When Gd7Cu16HfO32 (#1) is calculated with r²SCAN+U, the G is 69 GPa and the modulus of elasticity is 182 GPa.

We ran r²SCAN on MnAlSi (#107) and found that its mean atomic volume is 11.9 A^3/atom.

When GaHf2AsSeS (P-4m2) is calculated with r²SCAN, the mean atomic volume is 18.1 A^3/atom.

We ran r²SCAN on Pd2InAl (#123) and found that its ρ_calc is 9.30 g cm⁻³, its crystal binding energy relative to isolated atoms is 4.28 eV/atom and its electronic DOS g(EF) is 0.305 per eV per atom.

When AgSc2Te4 (#166) is calculated with RPBE (remark: on (0001)), the zero-charge potential calculated with the RPBE functional is 0.89 V and the areal double-layer capacitance Cdl from DFT-RPBE is 13.0 μF/cm².

When VP2O7 (#2) is calculated with r²SCAN, the G is 41 GPa and the modulus of elasticity is 102 GPa.

We ran r²SCAN, against HSE06's band edges on the point defect Cl_i in andalusite (Al2SiO5) and found that its defect donor level below the conduction band edge is 5.77 eV.

When CuAl2O4 (I41/amd) is calculated with r²SCAN+U, the net magnetization is 0.00 μ_B/atom.

We ran r²SCAN on SrMg2Al2N4 (P4/m) and found that its high-frequency dielectric constant ε∞ (r2SCAN) is 4.82.

When Ni3Cu2Ga5 (P4/mmm) is calculated with r²SCAN, the ΔEf is -0.22 eV/atom.

When Rh is calculated with r²SCAN, the G is 162 GPa and the modulus of elasticity is 409 GPa. Measurements on it find a shear modulus of 147 GPa (fcc, 298 K, annealed) and a Young's modulus of 378 GPa (fcc, 293 K, dynamic).

When Cs2HfSe3 (Cmcm) is calculated with r²SCAN+rVV10, the ΔEf is -1.62 eV/atom.